According to r2SCAN (on a learned potential's structures, which DFT didn't relax again where its forces were small, with any size correction from that potential's own relaxations), high-temperature BaGeO$_3$ has an E$_m$ (Cu_i, lowest-barrier path) of 0.401 eV.
According to r2SCAN+U (on a learned potential's structures, which DFT didn't relax again where its forces were small, with any size correction from that potential's own relaxations), Nb$_4$VO$_{12}$ (No. 1) has an E$_m$ (Cu_i, lowest-barrier path) of 1.155 eV.
At the r2SCAN (on a learned potential's structures, which DFT didn't relax again where its forces were small, with any size correction from that potential's own relaxations) level, NaCdVO$_4$ (No. 63) shows an E$_m$ (Cu_i, lowest-barrier path) of 0.24 eV.
At the r2SCAN+U (on a learned potential's structures, which DFT didn't relax again where its forces were small, with any size correction from that potential's own relaxations) level, pseudobrookite-type CoTi$_2$O$_5$ shows an E$_m$ (Cu_i, lowest-barrier path) of 1.046 eV.
According to r2SCAN (on a learned potential's structures, which DFT didn't relax again where its forces were small, with any size correction from that potential's own relaxations), HfZrO$_4$ (No. 14) has an E$_m$ (Cu_i, lowest-barrier path) of 0.227 eV.
At the r2SCAN (on a learned potential's structures, which DFT didn't relax again where its forces were small, with any size correction from that potential's own relaxations) level, CaPtTeO6 (P312) (remark: here with no correction for the supercell's size) shows an E$_m$ (Cu_i, lowest-barrier path) of 0.281 eV.
According to r2SCAN (on a learned potential's structures, which DFT didn't relax again where its forces were small, with any size correction from that potential's own relaxations), Ti$_3$O(PO$_4$)$_3$ (No. 11) (remark: here with no correction for the supercell's size) has an E$_m$ (Cu_i, lowest-barrier path) of 0.651 eV.
At the r2SCAN+U (on a learned potential's structures, which DFT didn't relax again where its forces were small, with any size correction from that potential's own relaxations) level, sarcopside-type Ni$_3$(PO$_4$)$_2$ shows an E$_m$ (Cu_i, lowest-barrier path) of 2.074 eV.